DFT results

* Sc₃Pt₂Ag₃ (P31m, No. 157), neutral silver-on-platinum antisite defect, 24-atom cell, from the pure elements: DFT-HSE06 (remark: doubtful: it includes the strain energy of another functional's geometry) formation energy 2.25 eV